Calculated properties

gaseous Ga(OH2), name: aquagallium by G0W0@ωB97X-D3(BJ)//ωB97X-D3(BJ) (remark: not checked against measurements) -> binding energy of occupied level 7 counted down from the HOMO, degenerate levels counted once 25.4 eV, binding energy of occupied level 8 counted down from the HOMO, degenerate levels counted once 32.8 eV, binding energy of occupied level 9 counted down from the HOMO, degenerate levels counted once 33.5 eV
TaN(100) (cubic, clean, distorted), C atom (bonded to 3 H and N; one of 10 alike) of intact adsorbed Ta(NMe2)5, surface concentration Γ = 0.65 nm⁻² by r2SCAN ΔSCF on r2SCAN+rVV10 geometries (remark: not checked against measurements; the thin slab distorts; the surface is metastable, as it has a lower form; partly dissociated, with a bond stretched by over 18%; the slab is probably too thin, so it may be 0.4 eV off) -> C 1s binding energy plus the adsorbate-free surface's work function, minus the 1s binding energy of C bonded to 3 H and N in gas-phase Ta(NMe2)5 -1.27 eV, initial-state part of the C 1s shift (relative to C bonded to 3 H and N in gaseous Ta(NMe2)5, after adding the adsorbate-free surface's work function) 0.78 eV, final-state (screening) part of the C 1s shift (relative to C bonded to 3 H and N in gaseous Ta(NMe2)5, after adding the adsorbate-free surface's work function) -2.05 eV
the reaction Al(acac)(CH3)2* → Al(CH3)2* + acac* on Mo(111), acac: acetylacetonate by r2SCAN+rVV10//rev-vdW-DF2 (remark: the same calculation in rev-vdW-DF2 missed its lab check) -> activation barrier relative to the adsorbed reactant 0.63 eV
reaction ScCp2Cl* → Sc(cyclo[CCHCHCHCH])CpCl* + H* on Al/Sc-terminated Al3Sc(111) precovered with 6.9 CH3 per nm², 2.03 nm² surface supercell by harmonic transition-state theory on optB88-vdW//rev-vdW-DF2 (remark: the same calculation in rev-vdW-DF2 missed its lab check on clean surfaces' barriers; the barrier may be far too high, as the path may not begin at the reactant's lowest pose; the surface itself rearranges; the layer rearranges into a higher form than its reference, and a lower one may exist; may be too fast, as any rise to the separated fragments isn't counted) -> log₁₀ of the forward rate constant k_f (s⁻¹) at 200 °C -5.1, log₁₀ of the forward rate constant k_f (s⁻¹) at 300 °C -2.0, log₁₀ of the forward rate constant k_f (s⁻¹) at 400 °C 0.2, log10 of the reactive sticking coefficient at 300 °C, neglecting site blocking by the layer -11.6
HfF₄(100), reaction Hf* + 4 F* + Hdmae(g) → Hf vacancy + HfF3(dmae)(g) + HF(g) (dmae = 2-dimethylaminoethoxide) at a top Hf atom (originally bonded to 6 F), surface unit cell of 1.52 nm² by RPBE//r2SCAN+rVV10 (remark: r2SCAN+rVV10 missed its lab check on which materials etch) -> total reaction energy per atom removed 0.94 eV
hexagonal hafnium diboride in P6/mmm, solute Co atoms, chemical potentials bounded by the elemental phases or spontaneous vacancy formation, competing compounds not considered by PBEsol on r2SCAN geometries (remark: not checked against measurements; may not be converged with the cell's size; this route is in doubt) -> Hf-rich equilibrium activation enthalpy of interstitial diffusion, with its most stable site as the zero of energy 7.05 eV, B-rich equilibrium activation enthalpy of interstitial diffusion, with its most stable site as the zero of energy 6.69 eV
wurtzite aluminum nitride in P6₃mc, V_N-Ge_Al pair, charge +1, spin 1/2, about Cs symmetry, nucleus: Ge with 3 N at 1.93 Å, part of the defect and with the most spin by PBEsol on HSE06 geometries -> nuclear quadrupole coupling constant C_Q of ⁷³Ge 30.5 MHz, net spin within the atom's Voronoi cell 0.214 electrons
a Ga dangling bond (backed by three N) near the interface of SiO2 on the polar faces of GaN, 0.7 Å into the GaN from interface 1, the Ga face, (0001), of GaN against SiO2, total charge 0, reaction: Ga• + HCl → Ga-Cl + H by r2SCAN meta-GGA (remark: one path at one site in one model; the released atom ends up bonded, not free; an end point may not be fully relaxed; the path dips below its start; not checked against measurements) -> initial-state energy, E_IS, with the lone neutral dangling bond and HCl in the gas phase as the energy zero 0.47 eV